DFT results

Formula  System  Functional  Remark  Result
H/InN(000-1)  reaction CH3(g) + H* → CH4(g) (abstraction by a radical) at a surface N atom, H on three top atoms in four, 1.30 nm² cell  transition-state theory on RPBE//r2SCAN+rVV10  r2SCAN+rVV10 missed its lab check on barriers  log10 of the reaction rate per free site in s⁻¹ from the gas at 1 Torr and 400 °C 1.0; log10 of the reaction rate per free site in s⁻¹ from the gas at 1 Torr and 550 °C 1.6; log10 of the reaction rate per free site in s⁻¹ from the gas at 1 Torr and 700 °C 2.0
adsorbate-free hexagonal La2O3(0001)  etch step CH3F(g) → CH3 (on 1 O) + F (on 3 La), with the surface's La-O formed (CH3F breaking its C-F bond), 1.20 nm² cell  transition-state theory on r2SCAN+rVV10  not checked against measurements  log10 of the reaction rate per free site in s⁻¹ from the gas phase at 1 Torr and 25 °C -23.7; log10 of the reaction rate per free site in s⁻¹ from the gas phase at 1 Torr and 250 °C -12.5; log10 of the reaction rate per free site in s⁻¹ from the gas phase at 1 Torr and 600 °C -6.3; log10(k/s⁻¹) for barrier crossing from the adsorbed state at 25 °C -20.4; log10(k/s⁻¹) for barrier crossing from the adsorbed state at 250 °C -6.7; log10(k/s⁻¹) for barrier crossing from the adsorbed state at 600 °C 0.7